First-principles data

1. bilayer ZrSe$_2$ (antiparallel, AbC AcB stacking), sites lettered from the bottom, anions in capitals, doped by two symmetric gates, carriers at 300 K, atoms held fixed: DFT (LDA) (remark: not checked against measurements) share of the conduction electrons in layer 1 from the bottom at n$_{2D}$ = 0.3×10¹³ cm⁻² 0.05, share of the conduction electrons in layer 2 from the bottom at n$_{2D}$ = 0.3×10¹³ cm⁻² 0.95, share of the conduction electrons in layer 1 from the bottom at n$_{2D}$ = 1×10¹³ cm⁻² 0.13, share of the conduction electrons in layer 2 from the bottom at n$_{2D}$ = 1×10¹³ cm⁻² 0.87, share of the conduction electrons in layer 1 from the bottom at n$_{2D}$ = 3×10¹³ cm⁻² 0.31, share of the conduction electrons in layer 2 from the bottom at n$_{2D}$ = 3×10¹³ cm⁻² 0.69
2. IM2 (aqueous Ge–Sn cleavage by HF$_2$⁻, GeH$_2$(OH)-SnH$_3$ cluster model of GeSn), 3 further explicit waters, etchant at 1 mol/L, direct path with no adduct; at this point: with the bond broken and a new group on the center: B3LYP-D4/C-PCM internuclear distance of the scissile Ge–Sn bond to the leaving group 4.669 Å
3. amorphous InGaZnO$_4$ (a-InGaZnO$_4$), O atom (bonded to 2 In, 1 Ga and 1 Zn; 3.70 Å from the defect) at an O vacancy (charge 0; the missing O was bonded to 2 In and 1 Zn; nearest metals In at 1.8 Å, In at 1.8 Å, Zn at 2.9 Å, Zn at 3.4 Å and Ga at 3.6 Å): DFT (r2SCAN) (remark: such values missed their lab check; a learned potential made the glass) ¹⁷O QCC (C_Q) -1.27 MHz, EFG asymmetry parameter η 0.49
4. a free-standing (112) film of 8 cation layers cut from tetragonal (P42/nmc) Hf0.5Zr0.5O2, indexed on a 3.6 × 3.6 × 5.2 Å cell, Hf and Zr in alternate planes, with 3 HCl taken up on each face per 37 Å² cell: LDA on r2SCAN+rVV10 geometries (remark: not checked against measurements) parent-crystal ΔE vs. bulk monoclinic (P21/c) 84.7 meV per cation
5. Ga dissolved interstitially in low-k organosilicate glass (SiCOH) with two CH3 groups for every three Si, charge +1, mean over cells' lowest sites: DFT (r2SCAN) (remark: this method missed its lab check; the glass is a bond-switching model) shortest Ga–X distance (X = any atom) 2.38 Å
6. monoclinic HfO2 in P21/c, Fe on Hf's site, charge +2, spin 3, about C1 symmetry, nucleus: O with 1 Fe at 1.85 Å and 2 Hf at 2.10 Å, 1.85 Å from the atom with the most spin: r2SCAN on HSE06 geometries (remark: a lower, rearranged state exists; in a test radical the isotropic part was over 25% off the all-electron value) isotropic ¹⁷O HFCC -3.16 MHz, ¹⁷O dipolar hyperfine coupling T (A∥ = a$_{iso}$ + 2T) 2.46 MHz
7. MoCp(CO)2(NO) adsorbed on Mo(321) precovered with 1.8 (Cp) per nm², 1.67 nm² cell: r2SCAN+rVV10//rev-vdW-DF2 (remark: the same calculation in rev-vdW-DF2 missed its lab check on clean surfaces; an adsorbed state may be short-lived) adsorbate binding energy (negative = attractive) -6.37 eV
8. one Mn atom on a free-standing octahedral (1T) HfSe$_2$ monolayer missing one Se atom from the upper face and a nearest Se atom from the lower face: r2SCAN+rVV10 (remark: not checked against measurements; the top is a crossing of two electronic states; the empty opening is metastable; assumes that the spin changes freely) penetration barrier through the sheet from the landing site 1.43 eV
9. polar orthorhombic (Pca21) ZrO2 with Yb on 18.8% of the cation sites and compensating vacancies on 4.69% of the O sites, stress-free, one quasi-random Zr26Yb6O61 cell, single domain, axis 1 the long one and 3 along the polarization as counted from fluorite: hybrid DFT (HSE06) (remark: not checked against measurements; the polar phase is strongly distorted) elastic constant C$_{11}$ 303 GPa, elastic constant C$_{22}$ 394 GPa, elastic constant C$_{33}$ 372 GPa, elastic constant C$_{23}$ 127 GPa, elastic constant C$_{13}$ 78 GPa, elastic constant C$_{12}$ 119 GPa
10. β-Si$_3$N$_4$(0001) surface with 6.0 NH$_2$ and 6.0 NH groups per nm², C atom (in C4H14N3Zr; bonded to 3 H and N; one of 4 alike) of the adsorbed product of the step N-Zr(NMe2)3* + NH3 → N-Zr(NH2)(NMe2)2* + HNMe2 (earlier: Zr(NMe2)4 binds at N-H and loses NMe2 as HNMe2), coverage 0.67 per nm²: r2SCAN ΔSCF on r2SCAN+rVV10 geometries (remark: not checked against measurements; the product may have lower forms) C 1s core-level shift relative to C bonded to 3 H and N in gas-phase Zr(NMe2)4 -1.77 eV, C 1s core-level shift in the initial-state approximation, referenced to C with 3 H and one N as bonded neighbors in gaseous Zr[N(CH3)2]4 -0.88 eV, final-state (screening) part of the C 1s shift (relative to C bonded to 3 H and N in gaseous Zr(NMe2)4) -0.89 eV
11. hydroxylated monoclinic ZrO2(-111), with 4.5 bridging OH per nm², reaction [C2H3O2]* + Zr(NMe2)4 → NMe2* + [C2H3O2]Zr(NMe2)3* (Zr(NMe2)4 = tetrakis(dimethylamido)zirconium) at a full inhibitor layer of acetic acid (bound by AcOH + OH* → C2H3O2* + H2O; 4.5 per nm²), less one molecule per cell,, 1.33 nm² cell: ωB97M-V//r2SCAN+rVV10 (remark: not checked against measurements; from a constrained structure, not a true saddle; the constraint may raise the top) E$_{TS}$ relative to the separated reactants -0.13 eV, energy barrier with respect to the adsorbed state 1.10 eV
12. transition state in the aqueous oxidation of the Ge-Ge bond of GeH(GeH3)(OH)-GeH3 (a cluster model of germanium) by HO2⁻, 3 further explicit waters, etchant at 1 mol/L, one-step oxidation; at this point: 2 Ge-O bonds form, Ge-Ge breaks, O-O breaks and H transfer: ωB97M-V/SMD//B3LYP-D4 Ge(central)–Ge(leaving) Wiberg index 0.63, intrinsic atomic orbital partial charge on the central germanium atom 0.77 e, IAO partial charge of the leaving germanium atom 0.13 e, Wiberg bond index of the forming Ge–O bond 0.57